| crystal | space group | system | method | remark | result |
|---|---|---|---|---|---|
| Rh4CuAl5 | P4/mmm | +1.2% biaxial strain in the (001) plane | HSEsol | doubtful | near-Fermi-level density of states (DOS, window half-width ≈ 0.2 eV) 0.162 states/eV per atom |
| SnZrVTe₆ | Cm | - | HSE06 | doubtful: it includes the strain energy of another functional's geometry | E_f -0.55 eV atom⁻¹ |
| C16H8F6O6S2 | P-1 | at 1.5 GPa | HSE06+D3 | - | maximum first-shell bond length around hydrogen 1.080 Å |
| beta-InSe | - | uniaxial strain ∥ [0001]: +2%, transverse dimensions constant | rVV10 | - | frequency of the lowest Γ-point optical mode (negative values denote imaginary frequencies) 13.43 cm^-1 |
| LaBr₃ | R3̄ | - | LDA | - | direction-averaged hole mass mh (harmonic mean) 0.975 m₀; Voigt–Reuss–Hill shear modulus 2.30 GPa; VRH-averaged elastic modulus E 6.35 GPa; elastic stiffness constant C11 14.90 GPa; elastic stiffness constant C12 13.37 GPa |
| Zn7Cu | Fmmm | -1.5% biaxial strain in the (010) plane | r²SCAN | - | theoretical energy band gap 0.00 eV |
| VPtSe₂Te₂ | P3̄m1 | - | HSE06 | - | near-Fermi-level density of states (DOS, window half-width ≈ 0.2 eV) 0.217 states/eV per atom; spin polarisation near the Fermi level 25.08 %; maximum local spin moment 1.934 Bohr magnetons |
| Na₂MnTeO₆ | R3 | ferromagnetic | r²SCAN | doubtful | electron effective mass m* 1.20 m₀ |
| Ni₈Al | I4/mmm | - | r²SCAN | - | near-Fermi-level density of states (DOS, window half-width ≈ 0.2 eV) 0.927 states/eV per atom; spin polarisation near the Fermi level -60.30 %; Voigt–Reuss–Hill shear modulus 100.5 GPa; VRH-averaged elastic modulus E 259.9 GPa; elastic stiffness constant C11 376.8 GPa; elastic stiffness constant C12 81.92 GPa |
| Y₃Ru₂Sn | P4/mmm | - | r²SCAN | - | E_f -0.50 eV atom⁻¹ |
| MoCr₅ | Cmmm | - | r²SCAN | - | a-axis length 4.095 Å; b-axis lattice constant 12.21 Å; unit cell dimension c 2.891 Å; density ρ 8.178 g/cm^3; average nearest-neighbor distance ⟨dNN⟩ 2.442 Å |
| C₈H₃₂B₆CrO₂ | P2₁/c | at 1.5 GPa | r2SCAN+rVV10 | not the ground state; doubtful: the cells may be in different spin or electronic states, so their differences needn't come from the stated change | maximum local spin moment 3.087 Bohr magnetons |